Within r2SCAN+rVV10//rev-vdW-DF2, Al(CH3)3F adsorbed on the Mo (110) facet (remark: the same calculation in rev-vdW-DF2 missed its lab check; some starts fell apart, so it may be short-lived) is found to have a formation energy referenced to solid Al and gas-phase CH4, HF and H2 of -1.23 eV.